TiRuRhIn (space group No. 216)
functional: RPA@r2SCAN
formation energy: -0.6 eV atom⁻¹

Nb$_4$Au (space group No. 69)
functional: PET-OMAD-S (machine-learned potential)
volume: 17 A^3/atom

BeMgZn$_2$S$_4$ (space group No. 111)
functional: PBEsol+D3
hole conductivity effective mass (directional harmonic mean): 0.499 m_e

NiAu$_2$Zn (space group No. 99)
functional: GGA-PBEsol
C$_{13}$: 166.5 GPa
C$_{33}$: 166.4 GPa
C$_{44}$: 63.77 GPa
intraband plasma frequency ω$_p$ (isotropic average): 6.411 eV
Drude ħω_p (ab-plane component): 6.135 eV
ħω_p,c: 6.931 eV

Ba$_6$Sn$_2$PbGe$_3$ (space group No. 5)
functional: LDA
density of states N(E) averaged over approximately E$_F$ ± 0.4 eV: 0.477 states/eV per atom

AgCuAl4 (space group P4/mmm), on the lattice of AgCuGa4
functional: LDA
density of states N(E) averaged over approximately E$_F$ ± 0.2 eV: 0.249 states/eV per atom

ZrReS$_2$Te$_2$ (space group No. 156)
functional: rev-vdW-DF2
density of states N(E) averaged over approximately E$_F$ ± 0.2 eV: 0.636 states/eV per atom

NbVP (space group P-62m)
functional: GGA-PBEsol
remark: doubtful
phonon-limited basal-plane resistivity at 300 K: 86.13 μΩ-cm
c-axis ρ$_e$-ph at 300 K: 58.73 μΩ-cm
electron-phonon coupling constant λ: 0.222
electronic mean free path at T = 300 K: 4.744 nm